PBEsol on r²SCAN geometries predicts that silicon in place of an titanium atom in amorphous Ti42Si8N50 (averaged over the different sites) (remark: not checked against measurements; a learned potential made the glass; some hops differ from the host atom's; other atoms move most in some hops; sites were chosen for an easy hop of the host's atom) has an activation energy offset from titanium self-diffusion by vacancy hopping (migration energy difference minus vacancy binding energy) of -0.29 eV.

DFT-r2SCAN gives Ru on Ti's site in amorphous Ti38B25N37 (mean over sites) (remark: not checked against measurements; a learned potential made the glass; the electronic state varies in some hops; some hops differ from the host atom's; sites were chosen for an easy hop of the host's atom) an activation energy offset from titanium self-diffusion by vacancy hopping (migration energy difference minus vacancy binding energy) of 0.80 eV.

DFT-r2SCAN gives tungsten in place of an titanium atom in amorphous Ti42Si8N50 (averaged over the different sites) (remark: not checked against measurements; a learned potential made the glass; other atoms move most in some hops; sites were chosen for an easy hop of the host's atom) an activation energy offset from titanium self-diffusion by vacancy hopping (migration energy difference minus vacancy binding energy) of 0.66 eV.

RPBE on r²SCAN geometries predicts that Ag on Ti's site in amorphous TiSi (mean over sites) (remark: not checked against measurements; a learned potential made the glass; some hops differ from the host atom's; only 2 sites gave a value; sites were chosen for an easy hop of the host's atom) has an activation energy offset from titanium self-diffusion by vacancy hopping (migration energy difference minus vacancy binding energy) of -0.69 eV.